Calculated properties

compound  space group  functional  zz component of the Na electric-field-gradient tensor in its principal axis system [×10²¹ V/m²]  EFG asymmetry (Na)  magnitude of C_Q(Na) [MHz]  highest Na NQR frequency [MHz]  zz component of the Zr electric-field-gradient tensor in its principal axis system [×10²¹ V/m²]  EFG asymmetry (Zr)
NaZr2AsTe2  R-3m  r2SCAN+rVV10  -0.41  0.00  1.02  0.511  -1.58  0.00